Computed values

compound & space group & theory & result \\
\hline
La-Co-Sn compound La2CoSn2 & C2/m & r2SCAN & mean Co spin magnetic moment including the spin polarization it induces 0.92 μB \\
GdCrIrO6 & P-31c & r2SCAN & mean Gd spin magnetic moment including the spin polarization it induces 6.96 μB; mean Cr spin magnetic moment including the spin polarization it induces 2.36 μB; mean Ir spin magnetic moment including the spin polarization it induces 2.31 μB \\
V-Rh-Ga compound VRh4Ga3 & P4/mmm & r2SCAN & mean V spin magnetic moment including the spin polarization it induces 2.17 μB \\
lanthanum nickel oxide (LaNiO3) & I4/mcm & r2SCAN & mean Ni spin magnetic moment including the spin polarization it induces 1 μB \\
AgI2Cl4 & Imm2 & r2SCAN & mean Ag spin magnetic moment including the spin polarization it induces 0.12 μB \\
Hf-Co-Ni-Ga compound Hf3Co2NiGa3 & P-62m & r2SCAN & mean Co spin magnetic moment including the spin polarization it induces 0.50 μB \\
TiVCoAl & F-43m & r2SCAN & mean Ti spin magnetic moment including the spin polarization it induces 0.50 μB; mean V spin magnetic moment including the spin polarization it induces 2.94 μB \\
Ta6VMn5 & Cmmm & r2SCAN & mean V spin magnetic moment including the spin polarization it induces 1.31 μB \\
La12Co6Zn & Im-3 & r2SCAN & mean Co spin magnetic moment including the spin polarization it induces 0.70 μB \\
Nb-Co-Ru-Sn compound NbCoRuSn & F-43m & r2SCAN & mean Co spin magnetic moment including the spin polarization it induces 1.9 μB; mean Ru spin magnetic moment including the spin polarization it induces 0.25 μB \\